Computed values

| crystal | space group | system | functional | remark | result |
|---|---|---|---|---|---|
| KMnCl₃ | P4/mbm | (100) face, 3.4 Å thick film | BEEF-vdW | not the ground state | E_vac − E_VBM 5.22 eV |
| Ni₂Ag₂In₅Bi | P3m1 | Pb_{In} (6-fold site), 1-in-15 replacement | PET-OMat-S (machine-learned potential) | - | substitutional energy 0.53 eV |
| Y₃AlN | Cmcm | - | r2SCAN | - | lattice constant a 3.601 Å; lattice constant b 12.72 Å; length of lattice vector c 9.641 Å; density ρ 4.628 g cm⁻³; ⟨dNN⟩ 2.577 Å; smallest interatomic separation 2.430 Å |
| Sc₂AlN₃ | C2/m | - | HSE06 | - | B0 230 GPa |